Calculated properties

formula & symmetry & case & method & remark & A(¹¹B) principal value (smallest in magnitude) [MHz] & intermediate-magnitude principal value of the ¹¹B hyperfine tensor [MHz] & principal ¹¹B hyperfine coupling constant with the largest absolute value [MHz] & core-polarization contribution to the ¹¹B isotropic hyperfine coupling constant [MHz] \\
\hline
h-boron nitride & P6$_{3}$/mmc & N$_{B}$ defect, at the measured lattice, charge +1, spin 1/2, about D3h symmetry, nucleus: B with 3 N at 1.42 to 1.48 Å, 2.5 Å from the atom with the most spin, mean of 6 alike & HSE06 & in a test radical the isotropic part was over 25% off the all-electron value & -2.02 & -3.82 & -5.02 & -0.34 \\